Computed values

La₄PtS₂Se (P2/m), neutral vacancy on the sulfur sublattice (VS) (site 1 of 2), 32-atom host supercell; r2SCAN; DOS near E_F (about ±0.4 eV): 0.711 states/eV per atom
Au₂BaCa (P4/mmm); HSE06; DOS near E_F (about ±0.4 eV): 0.585 states/eV per atom
RuN2 (Pnnm); LDA; DOS near E_F (about ±0.4 eV): 0.546 states/eV per atom
Rh₄Sc (C2/m), lutetium on the scandium site (LuSc), substituted fraction x = 1/6; AM05; DOS near E_F (about ±0.4 eV): 1.093 states/eV per atom
YCo2SiP (I4mm), C substituting for P, 1 in 5; PBEsol; DOS near E_F (about ±0.4 eV): 0.691 states/eV per atom; spin polarization P close to the Fermi level: 4.76 %; total spin moment per cell: 1.11 μB; largest on-site spin moment: 0.164 μB
Ba2Au3Si (Pmm2), neutral C interstitial, 24-atom cell; HSE06; DOS near E_F (about ±0.4 eV): 0.392 states/eV per atom
C11b Cr2Al (I4/mmm), Cu substituting for Cr, 1 in 18; OFR2; DOS near E_F (about ±0.4 eV): 0.712 states/eV per atom
L12 TiIr3 (Pm-3m), Mn substituting for Ir, 1 in 24; BEEF-vdW; DOS near E_F (about ±0.4 eV): 0.748 states/eV per atom; spin polarization P close to the Fermi level: -0.96 %; total spin moment per cell: 2.74 μB; largest on-site spin moment: 2.896 μB
NbVInC (P-3m1), Zr substituting for Nb, 1 in 8; optB88-vdW; DOS near E_F (about ±0.4 eV): 0.590 states/eV per atom
V2HfTa2C5 (R3m), B substituting for C (next to 3 Hf and 3 Ta), 1 in 20; LDA; DOS near E_F (about ±0.4 eV): 0.368 states/eV per atom
Fe₂Te (P3̄m1); LDA; DOS near E_F (about ±0.4 eV): 1.091 states/eV per atom; spin polarization P close to the Fermi level: -30.50 %; largest on-site spin moment: 2.345 μB
CoNi3Al4 (Pmmm), Sn substituting for Al (next to 4 Co and 4 Ni), 1 in 16; HSE06; DOS near E_F (about ±0.4 eV): 0.264 states/eV per atom; spin polarization P close to the Fermi level: -15.13 %; total spin moment per cell: 6.814 μB; largest on-site spin moment: 1.455 μB
Mo₃V (Fm3̄m), niobium on the vanadium site (Nb_V), substituted fraction x = 1/8; r2SCAN; DOS near E_F (about ±0.4 eV): 0.517 states/eV per atom
Al₁₃CoNb₁₂ (P2/m), far configuration; r²SCAN+SOC; DOS near E_F (about ±0.4 eV): 0.542 states/eV per atom
L12 Ni₃Si, chromium on the silicon site (CrSi), substituted fraction x = 1/8; HISS; DOS near E_F (about ±0.4 eV): 0.216 states/eV per atom; spin polarization P close to the Fermi level: 56.27 %; total spin moment per cell: 10.46 μB; largest on-site spin moment: 3.376 μB
AsLa₄S₂Sn (P2/m), phosphorus on the arsenic site (PAs), substituted fraction x = 1/4; LDA; DOS near E_F (about ±0.4 eV): 0.334 states/eV per atom
BaPdP (P213), neutral Ba vacancy, 24-atom cell; HISS; DOS near E_F (about ±0.4 eV): 0.351 states/eV per atom
ZrWTi3C5 (R3m); r²SCAN+rVV10; DOS near E_F (about ±0.4 eV): 0.242 states/eV per atom
Cu₃NiTe₄ (P4̄3m), antimony on the tellurium site (SbTe), substituted fraction x = 1/16; PBEsol; DOS near E_F (about ±0.4 eV): 0.671 states/eV per atom
Nb5Au2 (I4/mmm), neutral Nb vacancy (next to 14 Nb), 35-atom cell; HSE06; DOS near E_F (about ±0.4 eV): 0.727 states/eV per atom
HfTi₃Zn₈ (P3m1), neutral vacancy on the zinc sublattice (VZn) (site 3 of 4), 36-atom host supercell; PBEsol; DOS near E_F (about ±0.4 eV): 0.736 states/eV per atom; spin polarization P close to the Fermi level: -5.06 %; total spin moment per cell: 13.76 μB; largest on-site spin moment: 1.132 μB
Ru₈Sc₂TaV₅ (I4/mmm); PBEsol; DOS near E_F (about ±0.4 eV): 1.216 states/eV per atom; G_Hill: 99.24 GPa; E_VRH: 261.8 GPa; maximum phonon frequency at Γ (simulation cell): 322.4 1/cm; ΔH_mix relative to ScV₃Ru₄ (P4/mmm) and ScTa₃Ru₄ (P4/mmm): 7.489 meV per atom; polycrystalline Poisson's ratio ν (Hill average): 0.319
As₃CuNi₄Y₂ (P4̄m2), neutral nickel-on-arsenic antisite defect (NiAs) (5-fold site), 30-atom host supercell; r2SCAN (remark: doubtful: the average over energy may be far from the value at the Fermi level itself, and can even change the other way); DOS near E_F (about ±0.4 eV): 0.612 states/eV per atom
Zr4SiC2 (P21/m); MS-B86bl; DOS near E_F (about ±0.4 eV): 0.474 states/eV per atom